Calculated properties

- Zr$_3$Cu$_3$Sn$_3$H$_2$ (P-62m): r2SCAN theoretical density 8.01 g/cm^3, formation energy with respect to competing phases 59 meV/atom, atomisation energy per atom 4.28 eV/atom, DOS at the Fermi level 0.33 per eV per atom
- V$_5$Ga$_2$C$_3$ (R-3m): r2SCAN ΔH$_f$ -0.60 eV/atom
- LiSbS (P4/nmm): r²SCAN+rVV10 ΔH$_f$ -0.82 eV/atom
- HfZr$_2$Ge$_2$ (P4/mbm): r2SCAN ξ$_{clean}$ (r²SCAN) 652 nm, defect-free London length λ$_L$ with the r2SCAN functional 73 nm, λ⟨ω²⟩ 152 meV², logarithmic average phonon frequency ω$_{log}$ in r2SCAN 15.8 meV
- ZnHfN2 (P3m1): HSE06, with r²SCAN's spin-orbit correction theoretical band gap energy E$_g$ of the photodiode material 3.31 eV
- NaSnN (P6$_3$mc): r²SCAN+rVV10 lattice thermal conductivity along the most conductive direction at room temperature (BTE, r2SCAN) 21.30 W m⁻¹ K⁻¹
- Cu$_2$InAlTeS$_3$ (P1): perturbation theory (r²SCAN) ε$_{inf}$ specified in the AMSET settings 7.9
- Zn$_3$PBr$_3$ (Pm): HSEsol, of the electrons alone, at long wavelengths birefringence magnitude 0.065, index of refraction 2.102
- Li$_3$HoP$_2$ (P-3m1): r²SCAN+rVV10 (remark: 4f moments left out) magnetization M 0.00 μB per atom
- (111) Sr$_2$ZnAl$_7$ surface (P-4m2): r2SCAN vacuum work function 3.80 eV
- PtZnGe (F-43m): r2SCAN blueshift of the highest-frequency Raman-active mode under 1% linear compression 12.97 cm^-1
- Mg2NbN3 (C2/c): a calculation of effective masses (r²SCAN on HSE06's structure, without spin-orbit coupling) energy separation to the next band at the valence band maximum 0.47 eV
- ScMn$_6$Ge$_6$ (P6/mmm): r2SCAN theoretical density 7.32 g/cm^3, formation energy with respect to competing phases 3 meV/atom, atomisation energy per atom 3.88 eV/atom, DOS at the Fermi level 0.23 per eV per atom
- Li$_3$TaO$_4$ (trilithium tantalate) (P2/c): r²SCANh magnetization M 0.00 μB per atom
- YMnFeO$_5$ (Pbam), temperature: 300: Boltzmann equation in the hybrid HSE06 mean frequency-normalised phonon linewidth at room temperature from HSE06 Boltzmann transport 1.59 %, off-diagonal share of the lattice thermal conductivity at room temperature in an HSE06 BTE calculation 6.67 %
- NiInCr$_4$Se$_8$ (F-43m): HSE06 theoretical energy band gap 1.02 eV